{"formula": "one In atom on suspended single-layer 1H-WSe₂ with two vertically aligned Se vacancies, one per face", "case": "adatom at its binding site", "xc": "r2SCAN+rVV10", "remark": "this method missed its lab check", "vertical distance from the sheet midplane [Å]": 2.91}
{"formula": "the aqueous equilibrium [VOF4(H2O)]⁻ + HF ⇌ [VF5(OH)]⁻ + H2O", "xc": "DLPNO-CCSD(T)/CBS//B3LYP-D4 plus ωB97M-V/SMD solvation with no outer waters", "remark": "not checked against measurements, and ωB97M-V/SMD's mean absolute error on binding constants is 8.1 log units; a large T1 diagnostic", "logarithm of the equilibrium constant (log_10 K) at 25 °C": -26.4}
{"formula": "gaseous fluorodimethylaluminium (AlMe2F)", "case": "Al atom (bonded to F and 2 C), free gas-phase molecule", "xc": "r2SCAN on r2SCAN+rVV10 geometries", "net Bader charge of the aluminum atom in the ground state [e]": 2.31, "Q_Bader of Al (final state, incl. core-hole charge) [e]": 2.47}
{"formula": "the gas-phase ion-pair formation e⁻ + CF3CF=CHF → CHFCFCF2⁺ + F⁻ + e⁻", "case": "parent molecule: (Z)-1,2,3,3,3-pentafluoropropene", "xc": "r2SCAN-D4//ωB97X-D3(BJ)", "remark": "not checked against measurements", "thermodynamic energy threshold E_thr at 0 K [eV]": 9.46}
{"formula": "H/Si₀.₅Ge₀.₅(100)-(2×1) (two H per dimer, one on each atom)", "case": "reaction Si-H* + SiHCl3 → Si-Cl* + SiH2Cl2, cell footprint 1.22 nm²", "xc": "rev-vdW-DF2//r2SCAN+rVV10", "remark": "r2SCAN+rVV10 missed its lab check on barriers; one random arrangement of the alloy", "reaction barrier from the adsorbed state [eV]": 1.43, "E_TS − E(separated reactants) [eV]": 1.12}
{"formula": "amorphous InGaZnO4", "case": "Zn atom (bonded to 4 O at 1.86 to 2.11 Å), defect-free, quenched sample 7", "xc": "r2SCAN meta-GGA", "remark": "such values missed their lab check; a learned potential made the glass", "nuclear quadrupole coupling constant C_Q of ⁶⁷Zn [MHz]": -28.8, "electric field gradient asymmetry parameter": 0.78}
{"formula": "amorphous In-Ga-Zn oxide (In:Ga:Zn = 2:1:1)", "case": "In atom (with a share of the trapped electrons; neighbours O at 2.09, 2.13, 2.18 and 2.41 Å; nearest metal In at 2.86 Å; 1.47 Å from the defect) at an O vacancy (charge 0; the missing O was bonded to 3 In and 1 Ga; nearest metals In at 1.5 Å, In at 1.9 Å, Ga at 2.4 Å, In at 2.8 Å and Zn at 3.2 Å)", "xc": "LAK on r2SCAN geometries", "remark": "such values missed their lab check, which had only other elements; a learned potential made the glass; includes a lasting rearrangement of the glass", "¹¹⁵In C_Q [MHz]": 255, "electric field gradient asymmetry parameter": 0.08}
{"formula": "substrate-free ultrathin film of anatase-type TiO₂ (parent space group I41/amd, (001) orientation, 6 cation layers)", "case": "2×2 lateral supercell (A = 57 Å²), top and bottom surfaces each carrying 3 NH₃", "xc": "r2SCAN+rVV10", "remark": "not checked against measurements; sensitive to the arrangement of H", "mean cation–O bond length for 2-coordinate O on the higher-vacuum-level side [Å]": 1.80, "⟨q_Bader⟩ of O bound to 2 cations at the higher-E_vac surface [e]": -1.09, "mean cation–O bond length for 3-coordinate O on the higher-vacuum-level side [Å]": 1.97, "⟨q_Bader⟩ of O bound to 3 cations at the higher-E_vac surface [e]": -1.21, "average cation–OH bond length for OH coordinated to 2 cations on the higher-vacuum-level face [Å]": 2.04, "mean QTAIM charge of OH bonded to 2 cations at the surface with the higher vacuum energy level [e]": -0.64}
{"formula": "amorphous In-Ga-O with In:Ga = 1:1", "case": "O atom (bonded to 2 In and 1 Ga at 1.84 to 2.16 Å), no defects, quench #1", "xc": "LAK on r2SCAN geometries", "remark": "such values missed their lab check; a learned potential made the glass", "NQCC C_Q for ¹⁷O [MHz]": 3.70}
{"formula": "4H-silicon carbide", "sg": "P6₃mc, No. 186", "case": "substitutional platinum on the carbon site, neutral defect on a quasi-cubic C site of the 4H lattice", "xc": "r2SCAN meta-GGA", "smallest eigenvalue of the on-site force-constant matrix of Pt [eV/Å²]": 20.7, "middle eigenvalue of the on-site force-constant matrix of Pt [eV/Å²]": 20.7, "Pt self-force constant along the stiffest principal axis [eV/Å²]": 26.7}
{"formula": "elementary step Ru(CO)₄* → Ru(CO)₃* + CO* on Ru(0001) at an H precoverage of 3.9 nm⁻²", "case": "1.02 nm² of surface per periodic cell", "xc": "optB88-vdW//rev-vdW-DF2", "remark": "the same calculation in rev-vdW-DF2 missed its lab check on clean surfaces' barriers; a ligand is bound by another atom than usual; an adsorbed state may be short-lived; the search may have missed a lower arrangement of the layer; an earlier saddle may be higher", "reaction barrier measured from the adsorbed reactant [eV]": 0.16}
{"formula": "Si2Cl6 adsorbed on bare NiSi(010), in the setting Pnma, whose b is the shortest axis", "case": "coverage 0.89 per nm², intact", "xc": "vdW-DF2", "remark": "not checked against measurements; the thin slab distorts; the surface is metastable, as it has a lower form; at best metastable, as a reacted form is lower in r2SCAN+rVV10", "E_slab+ads − E_slab − E_ads,free [eV]": -0.50}
{"formula": "an isolated pair of neutral Sr atoms", "case": "lowest electronic state found, relative to the separate atoms", "xc": "scalar-relativistic Hartree-Fock", "remark": "not checked against measurements", "V(r = 1.3 Å) [eV]": 75.76, "V(r = 1.4 Å) [eV]": 54.96, "V(r = 1.5 Å) [eV]": 40.40, "V(r = 1.6 Å) [eV]": 30.21, "V(r = 1.8 Å) [eV]": 17.49, "V(r = 2 Å) [eV]": 10.55}
{"formula": "surface reaction HF* + O* → OH* + F* on the Mo(110) surface", "xc": "harmonic transition-state theory on RPBE//rev-vdW-DF2", "common logarithm of the rate constant of the forward reaction in s⁻¹ per site, at 200 °C and unit coverages": 11.2, "common logarithm of the rate constant of the forward reaction in s⁻¹ per site, at 300 °C and unit coverages": 11.3, "common logarithm of the rate constant of the forward reaction in s⁻¹ per site, at 400 °C and unit coverages": 11.3, "log₁₀(k_−1/s⁻¹), reverse step, per site with θ = 1 for each reacting adsorbate, T = 300 °C": 9.9}
{"formula": "hole-induced peroxide defect (self-trapped holes, net charge +2) in amorphous In-Ga-Zn oxide of atomic ratio In:Ga:Zn = 2:3:1", "case": "on atoms within a few Å of an O site at the top of the valence band, originally bonded to Ga at 1.79 Å, In at 2.06 Å", "xc": "HSE06 hybrid DFT", "remark": "a learned potential made the glass; not checked against measurements, and a related check on crystals missed; a single hole may be bound too weakly; one site in one model; includes a lasting rearrangement of the glass", "effective U of the defect [eV]": -0.88}
{"formula": "an isolated pair of neutral B and Bi atoms", "case": "lowest electronic state found, relative to the separate atoms", "xc": "scalar-relativistic Hartree-Fock", "remark": "not checked against measurements; lacks spin-orbit coupling, which matters here", "V(r = 1.4 Å) [eV]": 11.83, "V(r = 1.5 Å) [eV]": 7.613, "V(r = 1.6 Å) [eV]": 4.767, "V(r = 1.8 Å) [eV]": 1.130, "V(r = 2 Å) [eV]": -0.137}
{"formula": "diffusion of the Ru vacancy along the coincidence interface of RuAl(110) with Si-terminated 3C-SiC(111)", "case": "13:20 surface unit cells, twist angle 16.1°, in-plane strain in SiC of 0.8% and -1.3%", "xc": "RPBE", "remark": "the same calculation in r2SCAN missed its lab check; an idealized interface", "[001] migration barrier [eV]": 2.66, "[11̄0] migration barrier [eV]": 2.66, "excess migration barrier over bulk for the easiest direction [eV]": 0.69, "migration barrier in the easiest direction minus the bulk's, plus the segregation energy [eV]": -0.18}
{"formula": "Sc at the Σ5 (210)[001] symmetric tilt grain boundary in fcc Cu", "case": "substituting for Cu, 7.0 solute atoms per nm²", "xc": "r2SCAN meta-GGA", "remark": "the solute changed the boundary's structure", "d_min(Sc-Cu) [Å]": 2.35, "Bader charge q_B of the Sc impurity [e]": 1.55, "expansion normal to the boundary relative to the clean boundary [Å]": 0.21}
{"formula": "perovskite KNbO3", "case": "(001) film at -3% biaxial strain, space group P4mm, pseudocubic axes a ≤ b", "xc": "DFT-LDA", "remark": "not checked against measurements", "mean Nb polar displacement along the a axis [Å]": 0.000, "average b-axis polar displacement of niobium atoms [Å]": 0.000, "mean polar off-centring of niobium along the c axis [Å]": 0.230}
{"formula": "non-crystalline Al₂O₃ with 7.2 surface OH groups per square nanometer", "case": "inhibitor layer of methoxytrimethylsilane (bound by SiMe3(OMe) + H* → SiC3H9* + CH4O), cell footprint 1.11 nm²", "xc": "r2SCAN+rVV10", "remark": "this method missed its lab check on layers' densities and losses; one patch of a glass that a learned potential made; sensitive to the site; the slab has a lower form; this layer may not form", "reaction energy per added molecule from 0 to 0.9 per nm² [eV]": -0.53, "reaction energy per added molecule from 0.9 to 1.8 per nm² [eV]": -0.54, "reaction energy per added molecule from 1.8 to 2.7 per nm² [eV]": -0.42, "reaction energy per added molecule from 2.7 to 3.6 per nm² [eV]": 0.25}
{"formula": "cubic gold (Au)", "sg": "Fm3̄m, No. 225", "case": "W replacing Au at the peak of the γ-surface path for a 1/6[112̄] displacement on (111)", "xc": "PBEsol on r2SCAN geometries", "remark": "not checked against measurements; this method finds another magnetic state", "ΔE_seg (site adjacent to the fault plane, nearest position, negative = segregation favored) [eV]": 0.166, "segregation energy at the lowest-energy site near the fault (negative = bound) [eV]": 0.010}
{"formula": "Be–Rb pair (neutral atoms, isolated)", "case": "ΔE = E_pair − ΣE_atom, lowest electronic state identified", "xc": "scalar-relativistic CCSD(T)", "remark": "not checked against measurements", "V(r = 0.8 Å) [eV]": 95.18, "V(r = 0.9 Å) [eV]": 65.00, "V(r = 1 Å) [eV]": 44.57, "V(r = 1.1 Å) [eV]": 30.73, "V(r = 1.2 Å) [eV]": 21.47, "V(r = 1.3 Å) [eV]": 15.33}
{"formula": "SiH(OH)₂–OSiH₃ + H₃PO₄ reaction in water (Si–O cleavage, cluster model of hydrogen silsesquioxane)", "case": "3 additional explicit water molecules, 1 M etchant, associative mechanism", "xc": "ωB97M-V/SMD//B3LYP-D4", "remark": "this method missed its lab check", "ΔG_RC relative to isolated reactants (T = 25 °C) [kJ/mol]": 19.5, "ΔG‡(TS1) vs. separated reactants (Si–O formation, 25 °C) [kJ/mol]": 53.9, "relative Gibbs energy of intermediate 1 (adduct, 25 °C, separated reactants = 0) [kJ/mol]": 48.5, "Gibbs energy ΔG of transition state 2 (transfer of hydrogen) relative to the infinitely separated reactants at 25 °C [kJ/mol]": 71.2, "second-intermediate free energy referenced to the free reactants (adduct, 25 °C) [kJ/mol]": 68.6, "ΔG(TS3, Si–O cleavage) vs. separated reactants at 25 °C [kJ/mol]": 68.9}
{"formula": "tetragonal (P42/nmc) ZrO₂ doped with 18.8 at.% Si (cation basis)", "case": "zero pressure, one Zr₂₆Si₆O₆₄ SQS", "xc": "DFT-LDA", "remark": "not checked against measurements; the tetragonal cell is distorted, and is tetragonal only on average", "average ion-clamped dielectric constant ε_∞": 5.17}